First-principles data

compound & system & method & remark & E_des of the etch product [eV] \\
\hline
ZnF2(110) slab & reaction Zn(dmae)2* → Zn vacancy + Zn(dmae)2(g) (dmae = 2-dimethylaminoethoxide) at a top Zn atom (originally bonded to 5 F), surface unit cell of 1.65 nm² & HSE06-D3(BJ)//r²SCAN+rVV10 & not checked against measurements; a state may be metastable & 4.85 \\
α-AlF3(01-12) with an added AlF3 monomer & reaction Al(dmae)3* → Al(dmae)3(g) (dmae = 2-dimethylaminoethoxide) at the added Al atom (originally bonded to 5 F), surface unit cell of 1.92 nm² & HSE06-D3(BJ)//r²SCAN+rVV10 & not checked against measurements & 4.68 \\
Ni(111) with an adatom & reaction NiCl2(CO)* → NiCl2(CO)(g) at the added Ni atom (originally bonded to 3 Ni), surface unit cell of 1.30 nm² & RPBE//r²SCAN+rVV10 & not checked against measurements; a state may be metastable; another spin state is close in energy & 2.13 \\
bare bixbyite-type Y2O3(111) & reaction YCl3(CH3CN)2* + 3 H* (on O) → Y vacancy holding 3 H + YCl3(CH3CN)2(g) at a top Y atom (originally bonded to 5 O), surface unit cell of 1.94 nm² & ωB97M-V//r²SCAN+rVV10 & not checked against measurements; a state may be metastable & 6.44 \\